DFT results

Q: What does PET-MAD-S 1.6 (machine-learned potential) give for KLaCl<sub>4</sub> (space group P4/mmm)?
A: The shear modulus (Hill average) is 14.15 GPa, the Young's modulus (Hill average) is 36.63 GPa, the elastic constant C11 is 63.22 GPa, the elastic constant C12 is 33.23 GPa, the elastic constant C13 is 12.86 GPa and the elastic constant C33 is 38.84 GPa.

Task: estimate the G0W0+BSE result for CsMg<sub>3</sub>ZnPAs<sub>2</sub> (space group Pmm2) (-1.5% isotropic strain within the (010) plane).
Answer: median energy of the optical transitions 4.383 eV